Computed values

We ran r2SCAN meta-GGA on the B_N defect in lithium uranium nitride LiUN2 in I41/amd, #141 (1 of 16 replaced) (remark: doubtful: it includes the strain energy of another functional's geometry) and found that its substitution energy is 4.75 eV.

When the S_Cl defect (3-fold site) in sodium silver chloride NaAgCl6 in P-1, #2 (1 of 24 replaced) is calculated with HSE06+D3(BJ), the substitution energy is 2.05 eV.